Calculated properties

Rh thermal ALD process Rh(CH₂CHCH₂)₃/1,3-cyclohexadiene on Rh(111), doses: 10 Pa for 2 s then 100 Pa for 10 s, with 5 s purges, chd: 1,3-cyclohexadiene by a mean-field microkinetic model on RPBE//rev-vdW-DF2 (worse than guessing on published processes) (remark: this model missed its lab check; the model has no sink for the precursor's carbon, so any that stays limits growth; no growth of Rh; that may be false, as this functional puts deposition too far uphill) -> net growth per cycle (GPC) of Rh at 100 °C 0.00 atoms/nm², net growth per cycle (GPC) of Rh at 200 °C 0.00 atoms/nm², net growth per cycle (GPC) of Rh at 300 °C 0.00 atoms/nm², net growth per cycle (GPC) of Rh at 400 °C 0.00 atoms/nm²
thermally driven atomic layer deposition of RhSi on RhSi(011) (MnP prototype, b < a < c, Si termination) with the [RhCl(CO)₂]2 half-cycle followed by the SiH₃N(CH₃)₂ half-cycle, doses: 10 Pa for 2 s then 100 Pa for 10 s, with 5 s purges by a mean-field microkinetic model on RPBE//rev-vdW-DF2 (worse than guessing on published processes) (remark: this model missed its lab check; growth from the precursor alone may be false; the model has no sink for the precursor's carbon, so any that stays limits growth; some by-products' volatility is assumed; saturation is unsure, as dense layers rebuild the surface; self-limited growth, with solid SiO2 favoured) -> net growth per cycle (GPC) of Rh at 100 °C 0.75 atoms/nm², net growth per cycle (GPC) of Si at 100 °C 1.0 atoms/nm²